When tetragonal ordered Zr0.75Hf0.25O2 (No. 115) (+1% biaxial strain in the (001) plane) is calculated with DFT-PBEsol, the volume is 11.2 Å³ per atom. As measured, Ba2N (R-3m) has a = 4.029, c = 22.425 Å (293 K). We ran r2SCAN+D3(BJ) on rhombohedral Ba2N (No. 166) and found that its lattice constant c is 22.69 Å, its density is 4.615 g/cm³ and its mean distance to the nearest neighbour is 2.740 Å. We ran DFT-PBEsol on orthorhombic VOSe (No. 65) and found that its lattice constant a is 6.411 Å, its lattice constant b is 8.906 Å, its lattice constant c is 2.923 Å, its density is 5.808 g/cm³, its mean distance to the nearest neighbour is 2.098 Å and its shortest distance from Se to its first shell of neighbours is 2.422 Å. When TiSi2O6 (C2) is calculated with CHGNet 0.3.0 (machine-learned potential), the volume is 16.0 Å³ per atom.